r²SCAN+rVV10 gives the V_Ni× defect in Ni₄AuIn (F4̄3m, #216) (24-atom host supercell) (remark: doubtful) a spin polarization near the Fermi level of -41.32 % and a total magnetic moment per cell of 6.951 μB.

PBEsol predicts that a (112̄0)-oriented BaIr surface (R3̄m, #166) (6.5 Å slab) has a spin polarization near the Fermi level of 9.75 % and a largest local spin magnetic moment μ_spin of 0.151 μB.

HSE06 predicts that a (110)-oriented film of MnAu₂Zn (about 9 Å thick, with silver in place of the outermost gold) (remark: doubtful) has a spin polarization near the Fermi level of -5.51 %.

r²SCAN gives a (100)-oriented HoAu₂ surface (I4/mmm, #139) (3.7 Å slab) a spin polarization near the Fermi level of -63.62 % and a largest local spin magnetic moment μ_spin of 3.617 μB.

PBEsol gives CaCu5-type NdPt₅ a spin polarization near the Fermi level of 61.16 % and a largest local spin magnetic moment μ_spin of 3.167 μB.

r²SCAN predicts that UNi₄In (F4̄3m, #216) (remark: doubtful) has a spin polarization near the Fermi level of 33.44 % and a largest local spin magnetic moment μ_spin of 1.550 μB.

r²SCAN predicts that a (110)-oriented Zr₂CrZn surface (P4/mmm, #123) (6.9 Å slab) has a spin polarization near the Fermi level of -48.58 % and a largest local spin magnetic moment μ_spin of 3.489 μB.

HSE06 predicts that the Fe_Co defect in Ru₂CoAl₃ (I4/mmm, #139) (25% Fe substitution) has a spin polarization near the Fermi level of -15.45 %, a total magnetic moment per cell of 5.541 μB and a largest local spin magnetic moment μ_spin of 3.209 μB.

PBEsol gives Rb₂LiVF₆ (Fm3̄m, #225) a spin polarization near the Fermi level of 100 % and a largest local spin magnetic moment μ_spin of 1.504 μB.

PBEsol predicts that the Ge_Ni defect (site 1 of 3) in MgNi₂O₄ (C2/m, #12) (1 out of 8) has a spin polarization near the Fermi level of 79.19 %, a total magnetic moment per cell of 8 μB and a largest local spin magnetic moment μ_spin of 1.254 μB.

HLE17 gives Sr₂FeNiO₆ (Fm3̄m, #225) (remark: doubtful) a spin polarization near the Fermi level of -47.95 %.

TASK gives the Pb_P defect (site 1 of 4) in CrSi₄P₄ (P1, #1) (1 out of 16) (remark: doubtful: the average over energy may be far from the value at the Fermi level itself, and can even change the other way) a spin polarization near the Fermi level of -83.96 %.

HSE06 predicts that a (001)-oriented FeCo₃Ge surface (Cmcm, #63) (4.0 Å slab) (remark: doubtful) has a spin polarization near the Fermi level of 22.59 %.

TASK gives the Au_Co defect in CaCoSb₂ (P4/nmm, #129) (1 out of 8) a spin polarization near the Fermi level of -17.95 % and a largest local spin magnetic moment μ_spin of 1.365 μB.

OFR2 predicts that the Ge_Ga defect (14-fold site) in MnCo₄Ga₃ (R3̄m, #166) (1 out of 12) (remark: doubtful: the average over energy may be far from the value at the Fermi level itself, and can even change the other way) has a spin polarization near the Fermi level of 31.92 %.

PBEsol gives a (010)-oriented KRuPb₂O₆ surface (P2₁/c, #14) (9.4 Å slab) (remark: doubtful) a spin polarization near the Fermi level of 23.91 %.